Simulation summary

HSE06 run on strontium bismuth antimonide Sr5Bi2Sb2 [Cmce] finished: calculated E_g (direct) = 0.76 eV, bandgap calculated with spin–orbit coupling (SOC) = 0.15 eV
r²SCAN run on tantalum gallium nitride Ta3Ga2N2 [P-6m2] finished: G = 115 GPa, tensile modulus = 294 GPa
r²SCAN run on ThTcCoSi2 [Cccm] (remark: the magnetic order is undecided) finished: net spin moment = 0.0 Bohr magnetons per atom
HSE06 run on Y2SeS2 [Ibca] finished: calculated VBM–CBM gap = 2.8 eV
r²SCAN run on ZrSiSb (114) [I4/mmm] finished: surface energy per unit area = 1.1 J m⁻²
r²SCAN run on Na2Pd5AlI2Br2 [I4/mmm] finished: ρ_calc = 5.95 g cm⁻³, E_compound − E_competing phases = 28 meV atom⁻¹, energy of cohesion = 3.49 eV atom⁻¹, D(E_F) = 0.14 per eV per atom
r²SCAN run on GeTa2O6 [Cc] finished: G = 73 GPa, tensile modulus = 186 GPa
r²SCAN run on zirconium nitride Zr2N [P4/mmm], (110) surface plane finished: WF = 3.2 eV
r²SCAN run on B2 HfCo finished: G = 86 GPa, tensile modulus = 216 GPa
r²SCAN run on EuZrSi2O7 [C2] finished: ρ_calc = 4.82 g cm⁻³, E_compound − E_competing phases = 18 meV atom⁻¹, energy of cohesion = 6.66 eV atom⁻¹
r²SCAN run on Pb2GeO6 [P321] finished: net spin moment = 0.0 Bohr magnetons per atom
HSE06 run on strontium calcium oxide Sr2CaO3 [P-3m1] finished: calculated VBM–CBM gap = 4.9 eV
r2SCAN+rVV10 run on lanthanum indium arsenide LaInAs [P4/nmm] finished: ρ_calc = 6.45 g cm⁻³, E_compound − E_competing phases = 54 meV atom⁻¹, energy of cohesion = 4.48 eV atom⁻¹, D(E_F) = 0.30 per eV per atom
r²SCAN run on EuBO3 [P21/m] finished: G = 38 GPa, tensile modulus = 101 GPa
r²SCAN run on kyanite (Al2SiO5) [P-1] (remark: without LO-TO splitting) finished: highest phonon wavenumber at q = 0 (without LO–TO splitting) = 1021 1/cm
r2SCAN+rVV10 run on TlGa2(BO3)3 [P-3c1] finished: calculated E_g (direct) = 3.23 eV